First-principles data

diamond cubic Si (space group Fd-3m), Pt on Si's site next to interstitial Li, charge 0, spin 1/2, about C1 symmetry, nucleus: Si with 4 Si at 2.34 to 2.36 Å, 3.81 Å from the atom with the most spin by HSE06 (remark: the ground state is unsure) => net unpaired spin inside the atomic Voronoi polyhedron 0.032 electrons, s-projected spin magnetization within the atom's PAW sphere 0.003 electrons, integrated p spin density inside the atomic PAW sphere 0.012 electrons, d contribution to the site's PAW-sphere spin magnetisation 0.001 electrons
amorphous Ga2O3, O atom (bonded to 3 Ga; 2.73 Å from the defect) at an O vacancy (charge +2; the missing O was bonded to 3 Ga; nearest metals Ga at 1.9 Å, Ga at 1.9 Å, Ga at 2.0 Å, Ga at 3.1 Å and Ga at 3.2 Å) by r2SCAN (remark: such values missed their lab check; a learned potential made the glass) => ¹⁷O C_Q 6.23 MHz, EFG asymmetry parameter η 0.12
reaction CH3CH2I* → CH2CH2I* + H* on Ru(0001) precovered with 2.9 TMM per nm², 1.02 nm² cell, tmm: trimethylenemethane by harmonic transition-state theory on r2SCAN+rVV10//rev-vdW-DF2 (remark: the same calculation in rev-vdW-DF2 missed its lab check on clean surfaces' barriers; an adsorbed state may be short-lived; further bonds break past the saddle) => lg(k_rev/s⁻¹) at 300 °C, site-normalised, unit coverages 9.7
amorphous In-Ga-Zn oxide (In:Ga:Zn = 1:1:2), O atom (bonded to 2 Ga and 1 Zn; 3.08 Å from the defect) at interstitial H (charge -1; as H on metal; nearest metals Zn at 1.7 Å, Ga at 1.7 Å, Zn at 2.6 Å, Ga at 3.2 Å and In at 3.3 Å) by HSE06 on r2SCAN geometries (remark: such values missed their lab check; a learned potential made the glass; usually not the lowest form at this charge; includes a lasting rearrangement of the glass) => ¹⁷O C_Q 5.71 MHz
bare RuAl(110), ordered monolayer of the phosphonic acid C6H7O3P (R-PO(OH)2 → RPO3* + H2, R = phenyl), 3.99 molecules per nm², 2 per cell by BEEF-vdW on rev-vdW-DF2 geometries (remark: not checked against measurements; r2SCAN+rVV10's magnetism here may be an artefact) => grafting energy per molecule from the vapour onto the ungrafted surface (favourable when negative) -1.84 eV, bare-substrate work function 4.91 eV
amorphous SiO2 (low density), reaction Si-O + HCl → Si-Cl + H-O of one molecule with one Si-O bond, for cleavage of one 1.62 Å bond selected for a low transition-state energy, where the attacked Si has 4 O neighbors and the departing O has 2 Si neighbors, with an Si–O–Si angle of 129° by rev-vdW-DF2 on r2SCAN+rVV10 geometries (remark: the same calculation in r2SCAN+rVV10 missed its lab check on reaction energies; the glass is a bond-switching model; the attacked bond doesn't fully break) => reaction energy ΔE referenced to the isolated molecule and the bare glass, negative if favorable 0.43 eV
Si3N4(0001) (β phase, NH2: 6.0 nm⁻², NH: 6.0 nm⁻²), N atom (in a molecule with no bond to the surface; bonded to H, N and C; donating an H bond to N) of intact adsorbed benzotriazole, at a coverage of 0.67/nm² by r2SCAN ΔSCF on r2SCAN+rVV10 geometries (remark: its lab check passed, but had no case like this) => BE(N 1s) relative to E_vac of the surface prior to adsorption (single-line experimental calibration) 404.66 eV, N 1s core-level shift with respect to the substrate line 4.24 eV, initial-state term of ΔEB(N 1s) relative to the substrate line 3.65 eV, screening component of the substrate-referenced nitrogen 1s binding-energy shift 0.59 eV
monoclinic zirconia (space group P21/c, no. 14), substitutional Be on the Zr site, -1 charge state, S = 1/2, symmetry close to C1 by DD-PBE0 on HSE06 geometries (remark: this charge is never the stable one) => combined contribution of all beryllium atoms to the net spin magnetisation 0.00 electrons, combined contribution of all oxygen atoms to the net spin magnetisation 1.03 electrons, combined contribution of all zirconium atoms to the net spin magnetisation -0.03 electrons
monoclinic hafnium oxide (space group P21/c, no. 14), substitutional C on the O site adjacent to substitutional La on the Hf site, O sublattice position coordinated by 4 Hf atoms, mean separation 2.20 Å, total spin magnetization 1 μB (charge state 0), 0 μB (charge state -1) by HISS => configuration coordinate displacement ΔQ for the 0/-1 transition 2.82 amu^½ Å, max. atomic displacement, 0/-1 0.14 Å
zinc-blende GaAs (space group F-43m), Ga on As's site next to Ga on As's site, charge -1, spin 1/2, about C1 symmetry, nucleus: Ga with 3 As at 2.45 to 2.53 Å and 1 Ga at 2.54 Å, 2.54 Å from the atom with the most spin by r2SCAN on HSE06 geometries (remark: sensitive to the k-mesh; rough, as it's sensitive to the k-mesh; the isotropic part lacks core polarization; in a test radical the isotropic part was over 25% off the all-electron value) => A_iso(⁶⁹Ga) 95.7 MHz, b(⁶⁹Ga) (axial hf term, A∥ = a + 2b) 11.1 MHz
amorphous Ga-Zn-O with Ga:Zn = 1:1, O atom (neighbours Ga at 1.79 Å (which has 4 O), Zn at 1.94 Å (5 O), Zn at 1.95 Å (4 O)), pristine structure from quench run 2, 1 eV line broadening, absolute energy scale set by the measured peak of ZnO by LAK with a full core hole on r2SCAN geometries (remark: not checked against measurements; a learned potential made the glass) => O K-edge XAS peak cross-section (1st of 3 peaks) 1.12 Mb, absolute height of the 2nd of 3 peaks in the oxygen K-edge absorption spectrum 0.84 Mb, peak absorption cross section σ_peak at the oxygen K edge (3rd peak out of 3) 0.39 Mb
atomic Si adsorbed on Si-terminated Mo3Si(110) precovered with 4.4 Cl per nm², 1.35 nm² cell by rev-vdW-DF2 => shortest bond from adsorbate Si to surface Si 2.39 Å, minimum adsorbate–surface Si–Mo distance 2.51 Å